First-principles data

compound & space group & case & theory & remark & result \\
\hline
SnSi5 & P3m1 & - & PBEsol & - & lattice constant a 3.972 angstrom; lattice parameter c 9.745 angstrom \\
bismuth selenide chloride (BiSeCl) & Pnma & (001) surface, 7.5 Å film & PBEsol & - & electron affinity 4.20 eV \\
B1 N2 Na3 & P2_1/c & Si-on-B substitution, 1 in 4 & PBE & - & lattice constant a 5.848 angstrom; b 8.209 angstrom; lattice parameter c 8.098 angstrom; mean dopant-site bond length (CN = 2) 1.650 angstrom; volume change per atom 5.945 % \\
Pb2 Se2 Sn1 Te1 & C2/m & Al-on-Sn substitution, 1 in 5 & LDA & doubtful & ΔE_sub -0.30 eV \\
Al3BP4 & - & sheet & r2SCAN & doubtful: it includes the strain energy of another functional's geometry & mixing enthalpy ΔH_mix with respect to BP and AlP in the same 2D structure 144.9 meV per atom \\
FePtSi2 & P21 & (001) surface, 4.7 Å film & WC & doubtful & electron affinity 4.99 eV \\
monoclinic hafnium dioxide & P2_1/c & neutral vacancy on the O sublattice (3-fold site), 24-atom cell & PBE & - & mean radial displacement of the defect's first coordination shell (positive outward) -0.018 angstrom; largest displacement magnitude among host-lattice atoms 0.068 angstrom \\
(010)-oriented Al1 As2 B3 P2 surface & Cm & 8.5 Å film & HSE06+D3(BJ) & - & electron affinity 4.49 eV \\
LaMnRuSi2 & I-4m2 & (100) surface, 4.1 Å film & PBEsol & - & avg. NN distance rNN 2.493 angstrom; film thickness t from the outermost nuclear positions 3.041 angstrom; shortest interatomic distance 2.360 angstrom \\
Ba2 Mo1 O6 Ti1 & P4/mmm & neutral Ti-on-Ba antisite defect, 30-atom cell & PBEsol & - & density of states within about 0.4 eV of the Fermi energy 0.394 states/eV per atom \\
Rb3BrI2 & P4/mmm & (110) surface, 9.1 Å film & PBEsol & - & avg. NN distance rNN 3.593 angstrom; film thickness t from the outermost nuclear positions 6.263 angstrom; shortest interatomic distance 3.455 angstrom \\
Al2 In3 P4 Sb1 & Cm & - & PBEsol & - & formation energy from the elements -0.26 eV per atom \\
H4 K1 Na3 & Pm-3m & - & PBEsol & - & density 1.440 g/cm³; avg. NN distance rNN 2.528 angstrom; lattice constant a 5.057 angstrom; avg. distance from Na to its 6 NNs 2.528 angstrom; avg. distance from K to its 6 NNs 2.528 angstrom \\
tetragonal Zr2Fe & - & - & BLYP & doubtful: it includes the strain energy of another functional's geometry & formation energy from the elements -0.14 eV per atom \\
ScIn2GaO6 & P-6m2 & (11-20) surface, 6.9 Å film & PBE & - & avg. NN distance rNN 1.999 angstrom; film thickness t from the outermost nuclear positions 5.332 angstrom; shortest interatomic distance 1.854 angstrom \\
KMgP & Cmme & Ca substituting for K, under -4.5% of biaxial strain in the (110) plane (on the ordered crystal's own axes), 1 in 8 & LDA & - & calculated widest DOS gap near the Fermi level EF 1.642 eV; calculated energy of the lowest unoccupied state relative to the highest occupied state 0.000 eV \\
W2Se3S & Cm & - & r2SCAN & - & calculated direct gap Eg,dir 1.456 eV \\
Ag1 K1 S4 Sb2 & C2 & - & PBE+D3 & - & calculated direct gap Eg,dir 0.963 eV \\
Ru1 Ta2 W1 & P4/mmm & - & r2SCAN+SOC & doubtful: it includes the strain energy of another functional's geometry & formation energy from the elements -0.33 eV per atom \\
(110)-oriented Ge1 Mo1 Si1 surface & C2/m & 12.0 Å film & PBEsol & - & surface energy 2.14 J m⁻² \\
(110)-oriented Al1 In1 N2 surface & I-42d & 6.6 Å film & PET-MAD-S 1.6+D3(BJ) (machine-learned potential) & - & surface energy 2.15 J m⁻² \\
C1 Ge2 Si1 & P-4m2 & Al-on-Si substitution, 1 in 8 & PBEsol & - & ΔE_sub 0.75 eV \\
(110)-oriented Ge1 Pb1 surface & F-43m & 11.4 Å film & PBE & doubtful & density of states within about 0.2 eV of the Fermi energy 0.268 states/eV per atom \\
(110)-oriented Cu5 Ni1 surface & P4/mmm & 7.1 Å film & PBEsol & - & work function Φ 4.77 eV \\